Calculations on samarium-doped ZrO$_2$ in the polar Pca2_1 phase, Sm on 6.25% of cation sites with compensating V_O on 1.56% of O sites (fully relaxed, single Zr$_{30}$Sm$_2$O$_{63}$ SQS) with LDA (remark: not checked against measurements) yield a B$_H$ of 215 GPa and a G$_H$ of 99 GPa.
Calculations on monoclinic (P21/c) ZrO2 with Al on 12.5% of the cation sites and compensating vacancies on 3.12% of the O sites, with the dopants filling adjacent cation planes in turn, normal to the polar phase's a axis (Zr$_{28}$Al$_4$O$_{62}$ cell at its equilibrium lattice parameters) with r2SCAN+rVV10 (remark: not checked against measurements) yield a B$_H$ of 138 GPa and a G$_H$ of 75 GPa.
With HSE06, we obtain for polar orthorhombic (Pca21) Hf0.75Zr0.25O2 with Sr on 6.25% of the cation sites and compensating vacancies on 3.12% of the O sites (stress-free, one quasi-random Hf23Zr7Sr2O62 cell) (remark: not checked against measurements) a B$_H$ of 196 GPa and a G$_H$ of 99 GPa.
With PBEsol, we obtain for ferroelectric Pca21-phase Hf$_{0.25}$Zr$_{0.75}$O$_2$ with uncompensated V_O (1.56% of O sites) (fully relaxed, single Zr$_{24}$Hf$_8$O$_{63}$ SQS) (remark: not checked against measurements) a B$_H$ of 207 GPa and a G$_H$ of 105 GPa.
Calculations on La–Ti co-doped polar o-phase HfO$_2$ (Pca2_1) with La on 12.5% and Ti on 6.25% of cation sites, compensated by vacancies on 3.12% of O sites (fully relaxed, single Hf$_{26}$La$_4$Ti$_2$O$_{62}$ SQS) with r2SCAN (remark: not checked against measurements; the polar phase is strongly distorted; uncertain, as one strain is very soft) yield a B$_H$ of 167 GPa and a G$_H$ of 68 GPa.
With r2SCAN+rVV10, we obtain for tetragonal (P42/nmc) ZrO2 with Zn on 6.25% of the cation sites and compensating vacancies on 3.12% of the O sites (stress-free, one quasi-random Zr30Zn2O62 cell) (remark: not checked against measurements) a B$_H$ of 174 GPa and a G$_H$ of 64 GPa.
Calculations on monoclinic (P21/c) ZrO2 with Se on 6.25% of the anion sites (stress-free, Zr32O60Se4 cell) with r2SCAN+rVV10 (remark: not checked against measurements) yield a B$_H$ of 172 GPa and a G$_H$ of 77 GPa.
With r2SCAN+rVV10, we obtain for tetragonal (P42/nmc) ZrO2 with Sn on 3.12% of the cation sites and uncompensated vacancies on 1.56% of the O sites (stress-free, one quasi-random Zr31SnO63 cell) (remark: not checked against measurements) a B$_H$ of 186 GPa and a G$_H$ of 68 GPa.
Calculations on neodymium-doped ZrO$_2$ in the polar Pca2_1 phase, Nd on 6.25% of cation sites with compensating V_O on 1.56% of O sites (fully relaxed, single Zr$_{30}$Nd$_2$O$_{63}$ SQS) with HSE06 (remark: not checked against measurements) yield a B$_H$ of 195 GPa and a G$_H$ of 97 GPa.
Calculations on Tb-doped m-ZrO$_2$ (P21/c), 6.25 cat% Tb, with 1.56% compensating O vacancies (fully relaxed, single Zr$_{30}$Tb$_2$O$_{63}$ SQS) with r2SCAN+rVV10 (remark: not checked against measurements) yield a B$_H$ of 179 GPa and a G$_H$ of 86 GPa.
With HSE06, we obtain for polar orthorhombic (Pca21) HfO2 with In on 18.8% of the cation sites and compensating vacancies on 4.69% of the O sites (stress-free, one quasi-random Hf26In6O61 cell) (remark: not checked against measurements; the polar phase is strongly distorted) a B$_H$ of 195 GPa and a G$_H$ of 83 GPa.
With LDA, we obtain for polar orthorhombic (Pca21) ZrO2 with Fe on 6.25% of the cation sites and compensating vacancies on 1.56% of the O sites (stress-free, one quasi-random Zr30Fe2O63 cell) (remark: not checked against measurements) a B$_H$ of 218 GPa and a G$_H$ of 96 GPa.
With r2SCAN+rVV10, we obtain for Ge-substituted ZrO$_2$ with the tetragonal P42/nmc structure and an Ge cation fraction of 18.8% (fully relaxed, single Zr$_{26}$Ge$_6$O$_{64}$ SQS) (remark: not checked against measurements) a B$_H$ of 198 GPa and a G$_H$ of 52 GPa.
Calculations on Al/V co-substituted Pca2₁ ZrO$_2$ (Al on 9.38% of cation sites, V on 9.38% of cation sites) (fully relaxed, single Zr$_{26}$Al$_3$V$_3$O$_{64}$ SQS) with r2SCAN+rVV10 (remark: not checked against measurements; the polar phase is strongly distorted; uncertain, as one strain is very soft) yield a B$_H$ of 165 GPa and a G$_H$ of 69 GPa.
With r2SCAN, we obtain for Gd–Ge co-doped polar o-phase Hf$_{0.5}$Zr$_{0.5}$O$_2$ (Pca2_1) with Gd on 12.5% and Ge on 6.25% of cation sites, compensated by vacancies on 3.12% of O sites (fully relaxed, single Hf$_{13}$Zr$_{13}$Gd$_4$Ge$_2$O$_{62}$ SQS) (remark: not checked against measurements) a B$_H$ of 192 GPa and a G$_H$ of 81 GPa.
With r2SCAN+rVV10, we obtain for monoclinic ZrO$_2$ (P21/c) alloyed with Ga and V at 6.25% and 6.25% of the metal sites, respectively (fully relaxed, single Zr$_{28}$Ga$_2$V$_2$O$_{64}$ SQS) (remark: not checked against measurements) a B$_H$ of 193 GPa and a G$_H$ of 78 GPa.